Computed values

Formula  Theory  Remark  Result
AlN(0001)–IrGe interface  DFT (r2SCAN)  -  interfacial energy per unit area (γ_int) 2.13 J m⁻²
V(110) deposited on ZrO₂(210) (polar orthorhombic hafnia structure)  r2SCAN+rVV10  -  equilibrium interfacial distance d_0 1.32 Å
Y(0001) deposited on ZnTiO₃(10−14) (ilmenite type)  r2SCAN+rVV10 with HSE06 band edges  -  Schottky barrier to the conduction band 0.88 eV
Nb₃Ge(110) (Pm-3n) on a La₂Hf₂O₇(110) (Fd-3m) substrate  r2SCAN+rVV10  this method failed a lab check: work of separation  interface separation energy 1.38 J m⁻²